DFT results

inverse spinel nickel ferrite in Imma by DFT (r2SCAN) -> spin magnetic moment μ_S on the iron atom 3.81 Bohr magnetons; vs lab value: NiFe2O4 (inverse spinel, Fd-3m): ordered moment = 4.86 μB (for Fe, tetrahedral A site, neutron diffraction)
β-FeSe in P4/nmm by r2SCAN+D4 -> spin magnetic moment μ_S on the iron atom 3.05 Bohr magnetons